Within ωB97M-V/SMD//B3LYP-D4 with no outer waters, [Ge(H₃SiO₄)(H₂O)₃]+ (solvent: water) (seesaw, singlet, ligand bound by 1 O, protonated at O ×3; ligand, in any protonation state: silicate) is found to have a q_IAO(Ge) of 0.98 e, an intrinsic atomic orbital (IAO) charge of the H₃SiO₄ ligand of -0.51 e, a mean IAO fragment charge per aquo ligand of 0.17 e and a most positive IAO partial charge among the hydrogen atoms of 0.442 e.
the neutral complex [Ge(H₂PO₄)(OH)(H₂O)] in water (trigonal pyramidal, singlet, ligand bound by 1 phosphoryl O, protonated at phosphoryl O ×2; ligand, in any protonation state: phosphate) was studied in ωB97M-V/SMD//B3LYP-D4 with no outer waters, where its q_IAO(Ge) equals 0.94 e, its intrinsic atomic orbital (IAO) charge of the H₂PO₄ ligand equals -0.64 e, its IAO partial charge of the OH ligand equals -0.45 e, its IAO fragment charge of coordinated H2O equals 0.14 e and its most positive IAO partial charge among the hydrogen atoms equals 0.444 e.